First-principles data

Q: What does r2SCAN give for CeSc2In9(BO3)12 [P312]?
A: The formation energy is -2.5 eV per atom.

Task: estimate the r2SCAN result for the (2-1-13) surface of Mo3Te4 [R-3].
Answer: surface energy 0.4 J/m²

Task: estimate the the study of adsorption in HSE06 (starting from r2SCAN's structures) result for the (001) surface of W2ReGa [P4/nmm].
Answer: adsorption energy of H by HSE06 -0.69 eV

Q: What does r2SCAN give for the (0001) surface of Ni3ZnGa2 [P6/mmm] (another cut, no spin)?
A: The surface energy is 1.8 J/m².